ordered Ta0.5Nb0.5OI2 (Cm, #8) by GGA-PBEsol → computed VBM–CBM gap 0.7 eV
TiW2Co intermetallic (Imm2, #44) by r²SCAN → min. optical phonon freq. at Γ (imag. as negative) 142.9 cm-1
ordered MgInI1.5Br0.5Cl (Fmmm, #69) by GGA-PBEsol (remark: doubtful: the cell and its end members may not have kept one structure) → energy relative to the composition-weighted average of MgInBr2Cl and MgInI2Cl in their P4/mmm forms 4.727 meV atom⁻¹
Rb2NaCaF6 (Fm-3m), at 6 GPa by HISS → min. optical phonon freq. at Γ (imag. as negative) -58.64 cm-1
SrPdSb (P-6m2), +1% uniaxial strain along [1-100] by rev-vdW-DF2 (remark: without LO-TO splitting) → highest phonon wavenumber at q = 0 (without LO–TO splitting) 185 cm-1
InB3P2Sb2 (C2) by r²SCAN → average nearest-neighbor distance around P (CN = 3) 2.031 Å
strontium gallium selenide Sr3Ga2Se6 (I4/mmm, #139) by HSE → atomic volume 28 Å³/atom
Zn5Ag (P4/mmm) by HISS → atomic volume 15 Å³/atom